{"compound": "Si(111) with one H bonded to every outermost Si atom", "system": "etch step (*Si)SiH3 + HF(g) → *SiH + SiH3F(g) (HF breaking the last Si-Si back bond), A = 1.15 nm² per surface cell", "method": "transition-state theory on ωB97M-V//r2SCAN+rVV10", "remark": "r2SCAN+rVV10 missed its lab check on barriers", "lg(r/s⁻¹) per free surface site at 25 °C, starting from the gas at a pressure of 1 Torr": -21.6, "lg(r/s⁻¹) per free surface site at 250 °C, starting from the gas at a pressure of 1 Torr": -11.2, "lg(r/s⁻¹) per free surface site at 600 °C, starting from the gas at a pressure of 1 Torr": -5.6, "log10 k (k in s⁻¹) at 25 °C, starting from the adsorbed state": -14.4}